First-principles data

| compound | space group | system | theory | remark | result |
|---|---|---|---|---|---|
| InAlP₂ (P-4m2) with 3.12% of the P sites occupied by Te (6.8×10²⁰ cm⁻³) | - | ordered alloy, neutral dopants in a periodic supercell, undoped r2SCAN lattice parameters | DFT (r2SCAN) | the same calculation in HSE06 missed its lab check | relative SOC correction to m_opt for the undoped host with rigid bands at the same electron concentration n 1 % |
| amorphous SiO₂ surface with 4.1 OH groups per nm² | - | band of the bend of OH bonded to Si (mixed with the motion of the slab's own bonds; the higher in wavenumber of 2 such; one mode per cell) at the reacting site before the step O-H* + SiPh(OMe)3 → O-SiPh(OMe)2* + MeOH, 1.5 nm² surface cell | rev-vdW-DF2 | such values missed their lab check in r2SCAN+rVV10; one small patch, and a learned potential made the glass; less sure, as it couples to atoms that were held | harmonic frequency 852 cm^-1 |
| ordered Hf₀.₅Zr₀.₅O₂ | Pc | defect pair of a nitrogen-on-oxygen substitution and an yttrium-on-zirconium substitution, +2 charge state, polar o-phase, Hf and Zr ordered on alternate (001) planes, O site with O–Hf = 2.04–2.13 Å (×2) and O–Zr = 2.17 Å (×1) | DFT (r2SCAN) | such values missed their lab check | initial-state O 1s BE shift vs. pristine bulk (one atom at 2.9 Å from the defect center, lower-valued of 2 distinct environments there) -0.19 eV; O 1s BE(defective) − BE(pristine), initial state only, single atom, higher-valued of 2 kinds of site at 2.9 Å from the defect centre 0.40 eV; defect-induced change in the 1s binding energy of one oxygen atom 3.2 Å from the center of the defect (initial-state model, relative to the perfect crystal) 0.51 eV; defect-induced change in the 1s binding energy of one oxygen atom 3.3 Å from the center of the defect (initial-state model, relative to the perfect crystal) 0.29 eV; defect-induced change in the 1s binding energy of one oxygen atom 3.6 Å from the center of the defect (initial-state model, relative to the perfect crystal) -0.07 eV; initial-state O 1s BE shift vs. pristine bulk (one atom at 3.8 Å from the defect center, lower-valued of 2 distinct environments there) 0.26 eV |
| wurtzite gallium(III) nitride | P6₃mc | gold interstitial defect, q = +1 | DFT (r2SCAN) | such values missed their lab check, which had only other elements | defect-induced change in the 2p binding energy of one gallium atom 1.2 Å from the center of the defect (initial-state model, relative to the perfect crystal) 1.52 eV; defect-induced change in the 2p binding energy of one gallium atom 3.1 Å from the center of the defect (initial-state model, relative to the perfect crystal) 0.49 eV; average change in gallium 2p binding energy from its perfect-crystal value for 2 atoms 3.2 Å from the defect center (initial-state approximation) 0.39 eV; defect-induced change in the 2p binding energy of one gallium atom 3.3 Å from the center of the defect (initial-state model, relative to the perfect crystal) 0.39 eV; average change in gallium 2p binding energy from its perfect-crystal value for 2 atoms 3.4 Å from the defect center (initial-state approximation) 0.80 eV; defect-induced change in the 2p binding energy of one gallium atom 3.6 Å from the center of the defect (initial-state model, relative to the perfect crystal) 0.64 eV |